DFT results

the reaction Co(tmeda)(C2H5)Cl* → Co(tmeda)(C2H4)Cl* + H* on Al/Co-terminated CoAl(110), tmeda: tetramethylethylenediamine / optB88-vdW//rev-vdW-DF2 (remark: the same calculation in rev-vdW-DF2 missed its lab check; the program warned about an electronic state) / forward activation barrier from the adsorbed reactant: 0.35 eV
amorphous SiCN:H with a hydrogen content of 39 at.% (simulation cell Si36N22C28H54), one NH3 molecule, at one cell's lowest site, centred 2.35 Å from the nearest atom of the undisturbed glass, closest contact N to H 2.24 Å, at rest / r2SCAN+rVV10 (remark: the glass is a bond-switching model) / 7th highest guest harmonic frequency in the frozen-host approximation: 240 cm⁻¹ / 8th highest guest harmonic frequency in the frozen-host approximation: 210 cm⁻¹ / 9th highest guest harmonic frequency in the frozen-host approximation: 110 cm⁻¹ / 10th highest guest harmonic frequency in the frozen-host approximation: 90 cm⁻¹ / 11th highest guest harmonic frequency in the frozen-host approximation: 90 cm⁻¹
isolated He⁰–Ru⁰ atom pair, lowest electronic state found, relative to the separate atoms / scalar-relativistic LDA (remark: not checked against measurements) / interatomic potential at 0.7 Å: 65.88 eV / interatomic potential at 0.8 Å: 39.17 eV / interatomic potential at 0.9 Å: 23.41 eV / interatomic potential at 1 Å: 13.81 eV / interatomic potential at 1.1 Å: 7.941 eV / interatomic potential at 1.2 Å: 4.406 eV
theta-TaN, point defect Be_{Ta} / RPBE (remark: not checked against measurements) / lowest principal value of the force dipole tensor (positive when it dilates the crystal): -6.5 eV / second-largest principal component of the elastic dipole tensor (positive if the defect expands the lattice): -6.5 eV / elastic dipole tensor, max. principal value (> 0 for expansion): -4.0 eV
reaction Ru(EtCp)* → Ru* + (EtCp)* on Ru/Si-terminated CsCl-type RuSi(110) / rev-vdW-DF2 (remark: this method puts whole depositions too far uphill) / reaction energy with each species adsorbed separately: 1.62 eV
amorphous InGaZnO4, O atom (bonded to 3 Ga; 2.89 Å from the defect) at an O vacancy holding one H (charge +1; as H on metal; the missing O was bonded to 1 In, 1 Ga and 1 Zn; nearest metals Ga at 1.8 Å, Zn at 2.1 Å, In at 2.4 Å, Zn at 3.0 Å and Ga at 3.5 Å) / r²SCAN (remark: such values missed their lab check; a learned potential made the glass; includes a lasting rearrangement of the glass) / nuclear quadrupole coupling constant C_Q of ¹⁷O: 6.04 MHz / η (EFG): 0.28
adsorbate-free Si(100) with buckled Si-Si dimers in a p(2×2) arrangement, Cl atom (bonded to Ta; Cl-Ta 2.25 Å; one of 2 alike) of intact adsorbed TaCl5, coverage 0.85 per nm² / PBEsol ΔSCF on r2SCAN+rVV10 geometries (remark: not checked against measurements; partly dissociated, with a bond stretched by over 18%; at best metastable, as a reacted form is lower; less sure, as electrons probably drifted into a level that the hole pulls down) / Cl 2p3/2 BE relative to that of Cl bound to Ta in TaCl5 vapor (2.27 Å from the adjacent heavy atom): -1.67 eV
Si0.5Ge0.5(100) (2×1) reconstruction with one H on each atom of the dimers, etch step (*Ge)2(*GeH)SiH + H2O2(g) → (*Ge)2SiH(OH) + *GeH(OH) (H2O2 breaking the Si-Ge dimer bond), at a site where one Si atom starts bonded to H at 1.49, Ge at 2.38, Ge at 2.39, Ge at 2.44 Å, 1.22 nm² cell / RPBE//r2SCAN+rVV10 (remark: not checked against measurements; one random arrangement of the alloy) / reaction energy ΔE_r from the isolated reactants to the product: -3.79 eV
β-Ga2O3, Cl_{O}–N_{O}, in its lowest form at each charge / HSE (remark: not checked against measurements) / defect relaxation volume for q = 0: 12.4 Å3 / dE_f/dε for biaxial strain in the (001) plane, tension positive, q = 0: -158 meV/% / strain derivative of the defect formation energy under uniaxial tension along [100], charge state 0: -40 meV/%
MoP [P-6m2], H trapped at a vacancy of P / r²SCAN (remark: not checked against measurements) / log₁₀ c_v for 50% H trapping at 100 °C (c_v in vacancies per host atom): -12.4 / log₁₀ c_v for 50% H trapping at 400 °C (c_v in vacancies per host atom): -7.3 / log₁₀ c_v for 50% H trapping at 800 °C (c_v in vacancies per host atom): -5.0
gas-phase reaction SiMe(NMe2)3 + NH3 → Si(NH2)(NMe2)3 + CH4 / transition-state theory on r2SCAN-D4//PBE0-D3(BJ) (remark: not checked against measurements; the barrier from the reactants' complex may be much higher) / log10 of the rate per molecule in s⁻¹ at a co-reactant partial pressure of 100 Pa and 200 °C: -22.4 / log10 of the rate per molecule in s⁻¹ at a co-reactant partial pressure of 100 Pa and 300 °C: -18.1 / log10 of the rate per molecule in s⁻¹ at a co-reactant partial pressure of 100 Pa and 400 °C: -15.1
dried amorphous SiO2 substrate with exposed, strained silicon sites and 1.4 × 10¹⁴ free OH groups per cm², N atom (bonded to 2 C, and to Si of the surface) of intact adsorbed 1,2,4-triazole, coverage 0.69 per nm² / r2SCAN on r2SCAN+rVV10 geometries (remark: one small patch, and a learned potential made the glass; the surface is metastable, as it has a lower form) / Bader charge on N in the ground state: -1.48 e / Bader charge of N with the core hole (hole charge included): -1.27 e / Bader electron gain ΔN of the adsorbate in response to core ionization (overestimates the transferred charge): 0.13
zinc-blende GaP [F-43m], vacancy of P, charge +2, spin 1/2, about C3v symmetry, nucleus: P with 4 Ga at 2.35 to 2.36 Å, 5.77 Å from the atom with the most spin, mean of 3 alike / HSE (remark: this charge is never the stable one; the isotropic part lacks core polarization) / isotropic hfcc a(³¹P): 8.21 MHz / anisotropic part of the ³¹P hyperfine tensor, (A∥ − a_iso)/2: 2.53 MHz
the aqueous reaction H3PO4 + SiF(OH)2(OSiH3) → SiF(OH)2(OP(O)(OH)2) + SiH3(OH), undissociated molecules at 1 mol/L in pure water, no explicit solvent / ωB97M-V/C-PCM//B3LYP-D4 (remark: checked against only a few measurements) / Gibbs free energy of reaction at 25 °C: 18.8 kJ mol⁻¹
reaction Si2H6* + Cl* → SiH3SiH2* + HCl* on Si-terminated ZrSi2(021) (axes c < a < b) / optB88-vdW//rev-vdW-DF2 (remark: the same calculation in rev-vdW-DF2 missed its lab check; a pose with a barely broken bond is lower) / activation energy relative to the separately adsorbed reactants: 1.68 eV
gaseous IrCp(cod), name: (1,5-cyclooctadiene)(cyclopentadienyl)iridium / r2SCAN-D4//ωB97X-D3(BJ) (remark: not checked against measurements) / vertical ionisation energy (VIE): 7.00 eV / adiabatic ionization energy (AIE): 6.62 eV
the gas-phase dissociative ionization e⁻ + AlBr3(SMe2) → AlBr3⁺ + Me2S + 2 e⁻ / CCSD(T)//ωB97X-D3(BJ) (remark: not checked against measurements) / 0 K thermochemical limit for the reaction: 11.79 eV
MoF4/t-MoSi2(112) (Si-terminated) / detailed balance with unit sticking on RPBE//rev-vdW-DF2 (remark: the same calculation in rev-vdW-DF2 missed its lab check on binding energies; some starts fell apart, so it may be short-lived) / log10 k_des (s⁻¹) at 200 °C: -0.9 / log10 k_des (s⁻¹) at 300 °C: 2.4 / log10 k_des (s⁻¹) at 400 °C: 4.8
gaseous Hf(C5H5)(NMe2)2Cl, from the crystal with space group P21/c, 4 formula units per primitive cell, hypothetical packing copied from the Ti analogue / rev-vdW-DF2 / electric dipole moment: 2.97 D / ⟨Hf–Cl⟩: 2.397 Å / ⟨Hf–N⟩: 2.025 Å / ⟨Hf–C⟩: 2.509 Å
short-circuited capacitor of tetragonal P4mm BaTiO3(001) with Ni-terminated NiAl(001) electrodes, 17 cation planes thick, ending in TiO2, CsCl-type NiAl strained to fit the film, abrupt single-domain model / r2SCAN+rVV10 (remark: the same calculation in HSE06 missed its lab check; carriers spilled into the film in r2SCAN+rVV10, so barriers and fields reflect a pinned band edge, not the interface) / electron injection barrier at the electrode from which the polarization points away: 0.11 eV / electron Schottky barrier height with polarization pointing toward the interface: -0.26 eV / Φ_p (P pointing away from the interface): 2.11 eV / hole barrier height for polarization directed toward the interface: 2.48 eV
clean Ru(0001) surface, reaction HfCp(NMe2)3 → C11H22HfN3* + H* (by C-H scission; HfCp(NMe2)3 = (cyclopentadienyl)tris(dimethylamido)hafnium) at a full inhibitor layer of CF3COOH (bound by CF3COOH → C2O2F3* + ½ H2; 6.3 per nm²), less one molecule per cell,, 1.57 nm² cell, gas at 10 Pa / transition-state theory on r2SCAN+rVV10 (remark: not checked against measurements; a product has no bond to the surface, and might desorb; with estimated vibrations) / log k_b (base 10, backward reaction, s⁻¹) at 250 °C: -2.9
tetragonal intermetallic TiAl [P4/mmm], antisite disorder, long-range order parameter 0.75, where 1 is ordered and 0 random / LDA on PBEsol geometries / N(E_F): 0.88 states/(eV atom) / per-atom energy increase over the pristine crystal: 0.060 eV/atom
polar o-Hf0.5Zr0.5O2 with 6.25% of the cations replaced by Sc and 1.56% of the O sites left vacant as compensation, (001) film at -1% biaxial strain, one quasi-random Hf15Zr15Sc2O63 cell, uniform polarization reversal with the polar and spacer layers swapping roles / r2SCAN+rVV10 (remark: this method missed its lab check; real films switch at far lower fields) / forward intrinsic coercive field (maximum-slope estimate from the switching path): 11.7 MV/cm / intrinsic E_c from the steepest slope of the path (backward): 11.2 MV/cm
MoSCl⁻ + Cl dissociation channel of electron attachment to an isolated MoSCl2 molecule / r2SCAN-D4//ωB97X-D3(BJ) (remark: not checked against measurements) / 0 K thermochemical limit for the reaction: 2.27 eV
decomposition of surface-bound MoO2 to surface-bound MoO and oxygen adatom on Mo(321) / rev-vdW-DF2 (remark: this method puts whole depositions too far uphill) / reaction energy with each species adsorbed separately: 0.12 eV
fcc Ir [Fm-3m], Ge migration by the vacancy mechanism, path: the lowest for long-range travel, on Ir's site, paired with a vacancy of Ir / GGA-PBEsol (remark: this method missed its lab check) / minimum eigenvalue of ΔP_ij = P_ij(saddle) − ⟨P_ij(ground state)⟩, averaged over orientations, P being the elastic dipole tensor (positive for expansion): 0.5 eV / intermediate principal component of the activation elastic dipole, saddle point minus orientation-averaged ground state (positive if it expands the crystal): 2.4 eV / maximum eigenvalue of the elastic dipole difference P_saddle − ⟨P_gs⟩, with ⟨ ⟩ the average over orientations (positive = expansive): 15.4 eV
InN [P63mc], slip by 1/3[1-100] on (0001), in the glide set, with 2×10²⁰ free electrons per cm³ / HSE06 on r2SCAN geometries (remark: not checked against measurements; the cell has little or no gap) / unstable stacking-fault energy, relaxed only along the normal: 1460 mJ/m² / generalised stacking fault energy at complete slip, with relaxation restricted to the normal direction: 97.9 mJ/m²
Si3Ge (space group P-4m2) in which Sb replaces 0.694% of the Si atoms (2.5×10²⁰ cm⁻³), ordered alloy, periodic array of neutral dopants, site beside 2 Si and 2 Ge, at the undoped r2SCAN lattice, site symmetry mm2, no spin-orbit coupling / r²SCAN (remark: not checked against measurements; another form is close in energy, and other methods may prefer it; the sampled k-points may miss some valleys) / Fermi energy above the conduction band edge for jellium doping of the pure host to the same electron density: 0.252 eV
bare Ge(100), with buckled dimers (p(2×2)), etch step (*Ge)2(*GeCl)GeCl → the surface without it + GeCl2(g) (GeCl2 leaving, with its neighbour's Cl; once the site has reacted with 1 Cl2), 1.28 nm² cell / RPBE//r2SCAN+rVV10 (remark: r2SCAN+rVV10 missed its lab check on barriers; a higher saddle may lie on the way; for the first to leave a perfect terrace; it's only for a move to another site; other bonds change too; the saddle covers only part of the step; the saddle may be that of another motion) / activation barrier: 1.75 eV / E_TS − E_intermediate for the reverse step: 0.58 eV / effective activation energy E_a,eff (largest uphill climb from any state to a later one, desorption included): 2.37 eV
amorphous indium zinc oxide with an atomic In:Zn ratio of 1:2, Zn atom (neighbours O at 1.92, 1.97, 1.97 and 2.22 Å; nearest metal Zn at 2.59 Å; 3.13 Å from the defect) at interstitial H (charge +1; as a hydroxyl; nearest metals Zn at 2.5 Å, Zn at 2.5 Å, In at 2.7 Å, In at 2.9 Å and Zn at 3.1 Å) / HSE06 ΔSCF on r2SCAN geometries (remark: not checked against measurements; a learned potential made the glass; includes a lasting rearrangement of the glass; without the cell's charged background, about 0.2 eV higher per unit of positive charge) / zinc 2p core-level binding energy minus its mean value in the film without defects: 0.56 eV
layered hexagonal (held flat) ZnO with uncompensated vacancies on 2.08% of the O sites, stress-free, Zn48O47 cell / r2SCAN+rVV10 / effective number of nearest neighbors of Zn: 4.3 / mean interatomic distance from Zn to its bonded neighbors: 2.024 Å / effective number of nearest neighbors of O: 4.4 / mean interatomic distance from O to its bonded neighbors: 2.022 Å
reaction Ta(CH3C(CH2)(CH3)N)(N(CH3)2)3* → Ta(N(CH3)2)3* + CH3C(CH2)(CH3)N* on Si-terminated TaSi2(10-12) / rev-vdW-DF2 (remark: this method missed its lab check; the barrier may be far too high, as the path may not begin at the reactant's lowest pose) / forward activation barrier from the adsorbed reactant: 1.99 eV